optB88-vdW predicts that rhombohedral ordered Mg0.5Hg0.5O (R-3m) has a wavenumber of the lowest-lying optical phonon at the Brillouin zone centre (negative if imaginary) of 121.6 1/cm.

r2SCAN gives tetragonal Mg1 Sn1 Ti2 (P4/mmm) a phonon resistivity ρph perpendicular to c at T = 300 K of 21.49 μΩ cm, a ρph(300 K) along c of 49.01 μΩ cm, an EPC constant λ of 0.375 and an electron mean free path at 300 K of 4.527 nm.